Within r²SCAN+rVV10, the indium telluride In3Te2 (#166) is found to have a ΔH_f of -0.23 eV atom⁻¹.
Cd2Si2BiAs3 (C2) was studied in HSE06, where its ΔH_f equals -0.07 eV atom⁻¹.
Within r²SCAN+rVV10, TlGa(SeO4)2 (#150) is found to have a ΔH_f of -1.01 eV atom⁻¹.
Within r2SCAN, the titanium platinum carbide Ti3PtC (#63) is found to have a ΔH_f of -0.90 eV atom⁻¹.
Ba2Cu2CoO2S2 (I4/mmm) was studied in r2SCAN, where its ΔH_f equals -1.54 eV atom⁻¹.
the copper zinc aluminum selenide CuZn2AlSe4 (#121) was studied in r²SCANh, where its ΔH_f equals -0.86 eV atom⁻¹.
Within HSE06, Y4CuTe3 (Cmmm) is found to have a ΔH_f of -1.18 eV atom⁻¹.
Within r2SCAN, the tantalum vanadium boride TaVB4 (#191) is found to have a ΔH_f of -0.73 eV atom⁻¹.